Simulation summary

Compound	Symmetry	System	experiment	Method	Remark	Ionization potential [eV]
AgP2VS6	-	sheet	-	HSE06	not the ground state	6.76
ordered Hf0.5Zr0.5SSe	-	sheet	-	EV93	-	5.64
Mo3S2Se3Te	Cm	sheet, number of layers: 2	-	rVV10	doubtful	4.35
Ba2CaWO6 (barium calcium tungstate)	C2/m	(0 1 0) facet, thickness t = 11.8 Å	-	HSE06	-	6.04
SrCaZn2Si2	P-3m1	(11-20) surface, 8.4 Å film	-	BEEF-vdW	-	3.81
MnPt2Se6	-	P substituting for Se (next to 1 Mn and 2 Pt) in a sheet, 1 in 18	-	r2SCAN	doubtful	5.63
ordered Cd0.8Zn0.2Te	I-4	(1 0 0) facet, thickness t = 5.1 Å	-	r2SCAN	-	5.56
ZnSe (zinc(II) selenide)	Pmmn	(0 1 0) facet, thickness t = 6.1 Å	ZnSe (F-43m): ionisation energy = 6.82 eV (vacuum-cleaved surface)	mBEEF	-	6.19
GaAl2B2N5	Imm2	(0 1 0) facet, thickness t = 14.3 Å	-	mTASK	-	3.54
Sb2Se2S	-	sheet	-	LDA	doubtful	5.56
CaPSe3	P21/c	(1 1 0) facet, thickness t = 9.0 Å	-	HSE06	-	5.71
ordered Cd0.2Hg0.8Se0.8Te0.2	I-4m2	(1 0 0) facet, thickness t = 6.6 Å	-	HSE06	-	5.51
ScOBr (scandium oxybromide)	Pmmn	sheet, number of layers: 3	-	r²SCAN+D3(BJ)-ATM	-	7.62
BaMgO2	Pnma	(0 1 0) facet, thickness t = 6.9 Å	-	PBEsol	doubtful: the cells may differ in a second way, such as a distortion that only some of them made, so their differences needn't come from the stated change	4.67
ordered PbS0.2Se0.4Te0.4	C2/m	(0 1 0) facet, thickness t = 4.4 Å	-	r2SCAN	-	4.85
Hf2Zr2SnS10	C2/m	sheet, 1L	-	r²SCAN+D3(BJ)	-	6.83
CaO3	Aea2	(0 1 0) facet, thickness t = 9.1 Å	-	BEEF-vdW	-	5.18
CaZrO3 (calcium zirconium oxide)	R3c	(11-20) facet, thickness t = 5.6 Å	-	HSEsol	-	6.66
KCrOsO6	P312	(11-20) facet, thickness t = 5.1 Å	-	HSE06	not the ground state; doubtful: this k-mesh is coarse for a metal	6.89
Cs2ThI6	P-3m1	(10-10) surface, 21.7 Å film	-	r2SCAN	-	5.85
BaBiS2F	P4/nmm	(1 0 0) facet, thickness t = 6.3 Å	-	HISS+SOC	-	4.57
ordered Ba0.2Ca0.8Te	C2/m	(1 0 0) facet, thickness t = 13.1 Å	-	PBEsol+D3	-	4.80
LuAgTe2	P-3m1	(10-10) facet, thickness t = 11.1 Å	-	HSE06	-	5.50
KAuCdS2	P2/c	(0 1 0) facet, thickness t = 21.4 Å	-	vdW-DF-C09	-	4.84
ordered K0.5Li0.5CuCl2	I222	(0 0 1) facet, thickness t = 12.0 Å	-	HISS	-	6.87
ZrPtSe2Te2	Cm	sheet, 1 layer	-	HSEsol	doubtful	5.35
ordered Mg0.4Cd0.6S0.2Te0.8	Cm	(0 1 0) facet, thickness t = 4.5 Å	-	HISS+SOC	-	6.38
ordered Rb0.5Li0.5Br	P4/nmm	(1 0 0) facet, thickness t = 10.0 Å	-	PBEsol+D3(BJ)	-	6.10
Ba2OHI	C2/m	(100) surface, 12.2 Å film	-	HISS	-	5.65
distorted perovskite calcium hafnium sulfide	-	(1 0 0) facet, thickness t = 3.5 Å	-	PBEsol	-	5.21
CdZrF6 (cadmium hexafluorozirconate)	Fm-3m	(0 0 1) facet, thickness t = 4.2 Å	-	HSE06	-	10.65
InAsS3	-	P incorporated on the As sublattice in a sheet, 1 of 4 replaced	-	r2SCAN	-	5.96